Computed values

We ran LDA on r2SCAN+rVV10 geometries on a free-standing (-111) slab of monoclinic (P21/c) Hf0.5Zr0.5O2 with 5 cation layers (ordering: alternating Hf/Zr planes, biaxial strain: -3%, adsorbates: none) (remark: not checked against measurements) and found that its size of the vacuum-level shift from one face to the other is 0.11 eV.

We ran DFT (r2SCAN) on a near-interfacial O vacancy in the Al2O3/GaAs(001) heterostructure (As-terminated substrate) (a-Al2O3, 2.5 Å from interface 1 = upper As-terminated GaAs(001) surface in contact with Al2O3, 3×Al coordination) (remark: one site in one model; shallow levels aren't counted) and found that its charge state stable throughout the band gap of GaAs is 0.00 e.

When the gas-phase dissociative electron attachment e⁻ + SiCpCl3 → SiCl3 + Cp⁻ is calculated with CCSD(T)//ωB97X-D3(BJ) (remark: not checked against measurements), the thermodynamic threshold (T = 0 K) is 1.48 eV.

We ran DFT (r2SCAN) on the N_i–Zr_Al pair in wurtzite AlN (P63mc, hexagonal) (charge -2, atom: Al with 5 N at 1.94 to 2.01 Å, 1.9 Å from the defect) and found that its ground-state partial charge on aluminum from Bader analysis is 2.42 e and its Δq_Bader(Al) relative to the pristine bulk is 0.02 e.

We ran r2SCAN-D4//rev-vdW-DF2 on the sublimation 1/2 Al2(NMe2)4(Me)2(s) → AlC5H15N2(g) (molecular crystal, P21/c, Z = 4 per primitive cell, hypothetical packing taken from the Ga analogue, ordered model of a disordered structure) (remark: the same calculation in rev-vdW-DF2 missed its lab check on differences between like compounds) and found that its latent heat of sublimation at 298 K is 154.4 kJ/mol.

We ran hybrid DFT (HSE06) on C on Si's site next to Cl on C's site in 4H-SiC (P63mc) (on the hexagonal site of C and the quasi-cubic site of Si, net spin 0 μB at charge +3 and 1 μB at charge +2, in a metastable form at charge +2) (remark: such barriers missed their lab check, and real ones can be far lower) and found that its Marcus-theory energy barrier to electron capture, initial charge +3 is 2.18 eV, its classical h⁺ capture barrier (CCD curve crossing, q_initial = +2) is 0.18 eV and its Eb (Marcus), hole capture, q = +2 is 0.22 eV.

We ran hybrid DFT (HSE06) on the Mg_Al–F_O pair in θ-Al2O3 (charge -1, spin 1/2, on the O site with 3 Al at a mean 1.83 Å and the Al site with 6 O at a mean 1.93 Å, about C1 symmetry, nucleus: F with 2 Al at 1.85 to 1.89 Å and 1 Mg at 2.14 Å, part of the defect, 1.89 Å from the atom with the most spin) (remark: this charge is never the stable one; in a test radical the isotropic part was over 25% off the all-electron value) and found that its isotropic part of the fluorine-19 hyperfine coupling is 1118 MHz and its axial component b of the fluorine-19 hyperfine interaction (A∥ = a_iso + 2b) is 54.0 MHz.

When a single Hf adatom on uncoated GaN(10-10) is calculated with rev-vdW-DF2 (remark: the same calculation in r2SCAN+rVV10 missed its lab check on barriers; the adatom is metastable, as it's lower once it enters or rearranges the surface; it may sink or react before it hops; assumes that the spin changes freely along the path), the ΔE_hop, easy direction is 1.677 eV and the adatom migration barrier for hopping in the second most favourable direction is 4.231 eV.

We ran r2SCAN+rVV10 on hexafluorobutadiene adsorbed on α-cristobalite SiO2(101) with 4.9 F per nm² (adsorbed without dissociation, 0.61/nm²) and found that its E_def(surface) is 0.01 eV, its deformation energy of the adsorbate is 0.01 eV, its E_int between the deformed adsorbate and surface is -0.50 eV and its nonlocal dispersion contribution to the adsorption energy is -0.30 eV.

When an ordered monolayer of the phosphonic acid C18H39O3P (R-PO(OH)2 → RPO3H* + ½ H2, R = octadecyl) on bare WC(0001), ending in W is calculated with optB88-vdW on rev-vdW-DF2 geometries (remark: this kind of calculation missed its lab check), the coverage Γ of lowest E per molecule (tested at 3.42, 3.9 and 4.55) is 4.55 molecules/nm².

We ran r2SCAN+rVV10 on polar orthorhombic (Pca21) Hf0.5Zr0.5O2 with Mg on 6.25% of the cation sites and Nb on 12.5% of the cation sites (fully relaxed, single Hf13Zr13Nb4Mg2O64 SQS) (remark: not checked against measurements) and found that its BH is 200 GPa and its G_VRH is 106 GPa.

We ran RPBE//r2SCAN+rVV10 on the ligand transfer Cl* + Zn(CH3)2 → CH3* + ZnCl(CH3), which hands CH3 to a top Mg atom (originally bonded to 5 Cl) on (10-14) facet of MgCl2 (1.56 nm² slab cell) (remark: not checked against measurements) and found that its adsorption energy of the unreacted molecule (negative = exothermic) is 0.36 eV and its E_rxn, isolated reactants to isolated products is 1.05 eV.

When a surface Zn atom (bonded to 4 O; 2.5 Å below the adsorbate-free surface's top heavy atom) beside the adsorbed product of the step O-AlEt2* + H2O → O-AlEt(OH)* + C2H6 (earlier: AlEt3 monomer binds at O-H and loses Et as C2H6) on amorphous InGaZnO4 with 6.9 OH groups/nm² (surface coverage 0.86 nm⁻²) is calculated with PBEsol ΔSCF on r2SCAN+rVV10 geometries (remark: its lab check passed, but had no case like this; one small patch, and a learned potential made the glass; the surface is metastable, as it has a lower form; its calibration, in a metal, may not carry over; the product may have lower forms), the EB(Zn 2p3/2) (adsorbate-free surface E_vac = 0, calibrated to one experimental line) is 1025.91 eV.

We ran RPBE at r2SCAN's lattice on the Si_Zn–Na_Zn pair in wurtzite ZnO (P63mc, hexagonal) (C1-symmetric defect with net charge +1) and found that its mean Si–O distance (defect Si to 4 O neighbours) is 1.663 Å.

We ran HSE06 on r2SCAN geometries on an In atom (bonded to 6 O; 3.59 Å from the defect) at an O vacancy with one H 3.4 Å away (charge -1; as H on metal; the missing O was bonded to 1 Ga and 2 Zn; the metals nearest to the vacant site are Zn at 1.6 Å, Zn at 1.7 Å, Zn at 2.1 Å, Zn at 2.2 Å and Zn at 3.3 Å) in amorphous multicomponent oxide with In, Ga and Zn cations in a mole ratio of 1:1:4 (remark: such values missed their lab check, which had only other elements; a learned potential made the glass; it may ionize in a larger cell; metals trap two of the electrons, and in HSE06 such forms are almost never as stable as charge +1; includes a lasting rearrangement of the glass) and found that its ¹¹⁵In quadrupolar coupling constant C_Q is 220 MHz.

When the reaction Mg* + Zn(CH3)2(g) → [1 Zn in Mg's place]* + Mg(CH3)2(g) at a top Mg atom (originally bonded to 5 O) on clean (100) surface of MgO (1.41 nm² slab cell) is calculated with HSE06-D3(BJ)//r2SCAN+rVV10 (remark: not checked against measurements), the conversion reaction energy is 3.02 eV.